Computed values

optB86b-vdW gives C15 TaV2 an elastic stiffness coefficient c33 of 264 GPa, an elastic stiffness coefficient c44 of 30.3 GPa and an elastic stiffness coefficient c66 of 30.3 GPa.
As measured, IrS2 (Pnma) has an optical gap of 0.9 eV (orthorhombic, polycrystal, p-type). mBJ gives IrS2 [Pnma] (at the r2SCAN geometry) a theoretical lowest direct bandgap of 0.89 eV.
HISS predicts that Ba4B11O20F [Cmc21] (at the r2SCAN geometry) has a theoretical lowest direct bandgap of 7.55 eV.
BLYP gives A15 Nb3Al [Pm-3n] an atomic volume of 18 Å³ per atom.